First-principles data

LDA predicts that Ca3Fe2CuO6 (C2/m, no. 12) (remark: doubtful: it includes the strain energy of another functional's geometry) has a ΔE_mix vs. P4/mmm CaCuO2 and P4/mmm CaFeO2 of 7.695 meV atom⁻¹.
PBEsol+SOC predicts that Ca3FeCu2O6 (C2/m) (remark: doubtful: it includes the strain energy of another functional's geometry) has a ΔE_mix vs. P4/mmm CaCuO2 and P4/mmm CaFeO2 of -25.72 meV atom⁻¹.